Computed values

## NaCuO2 (space group No. 12)
DD-r²SCANH with spin-orbit coupling results
calculated bandgap: 3.00 eV

## Rb4Na2Os2O11 (space group No. 38)
the learned potential PET-MAD, at its own relaxed structure and not DFT's results
MLIP-optimized volume: 16.18 A^3/atom
ML-potential formation energy at its own relaxed geometry: -1.526 eV/atom
ML-potential energy above competing phases at the potential's own optimised structure: -54 meV atom⁻¹

## MnNbI6 (space group No. 162)
r²SCAN+U+rVV10 results
calculated density: 5.13 g/cm³

## rock-salt PbTe
HSE06 results
calculated smallest direct gap: 1.20 eV
lab value: smallest direct gap 0.32 eV (rocksalt, 300 K, direct)

## KAu4In4 (space group No. 87)
r2SCAN results
calculated density: 9.07 g/cm³
atomization energy per atom: 2.99 eV/atom
DOS at EF: 0.21 per eV per atom

## Sr7Co2O10 (space group No. 44)
r²SCAN+U results
ΔEf: -2.57 eV/atom

## Bi2Mn5O12 (space group No. 148)
r2SCAN results
ΔEf: -1.80 eV/atom

## MoCoP (space group No. 62)
r2SCAN results
shear modulus: 131.4 GPa
Young's modulus E: 338 GPa